Simulation summary

Sr3TeSe2 (P-3m1)
functional: r²SCAN+rVV10
formation energy: -2.3 eV per atom

cubic perovskite rubidium calcium hydride
functional: r²SCAN
formation energy: -0.5 eV per atom

KUO3 (Pm-3m)
functional: r²SCAN+U
formation energy: -3.2 eV per atom
experiment: formation enthalpy -1522.9 kJ/mol (powder, 298.15 K, solution calorimetry)

PrB2O4Cl (P-1)
functional: r²SCAN
formation energy: -2.9 eV per atom